First-principles data

We ran hybrid DFT (HSE06) on the (100) surface plane of Te4 V1 [P4/mcc, no. 124] (outermost layer Te, subsurface Te and V, from the bulk band edges) and found that its ionisation energy is 4.72 eV.
When the (10$\bar{1}$0) surface plane of Au6 In4 Sr1 [P$\bar{6}$, no. 174] (outermost layer Au, subsurface Au and In) is calculated with DFT (r2SCAN), the electron work function is 4.25 eV.